Calculated properties

Crystal; Case; Method; Remark; ALD window upper limit (scan range 50–400 °C) [°C]
thermal (plasma-free) ALD of Ru on Ru(0001), Ru(CH₂CHCHCH₂)(CO)₃ + N₂O chemistry; doses: 10 Pa for 2 s then 100 Pa for 10 s, with 5 s purges; a mean-field microkinetic model on optB88-vdW//rev-vdW-DF2 (worse than guessing on published processes); "this model missed its lab check; the precursor already loosens a ligand as it lands; the model has no sink for the precursor's carbon, so any that stays limits growth; no sign that the precursor is stable"; 400